When rhombohedral ScZnAlO4 (No. 160) is calculated with PBEsol, the formation energy from the elements is -2.8 eV atom⁻¹.
We ran MACE-MPA-0 (machine-learned potential) on tetragonal HfSnO4 (No. 141) and found that its formation energy from the elements is -2.5 eV atom⁻¹.
We ran r²SCAN on rhombohedral Mg7Se2Te5 (No. 160) and found that its formation energy from the elements is -1.2 eV atom⁻¹.
We ran revTPSS on rhombohedral AlGeP (No. 160) (remark: doubtful: it includes the strain energy of another functional's geometry) and found that its formation energy from the elements is -0.3 eV atom⁻¹.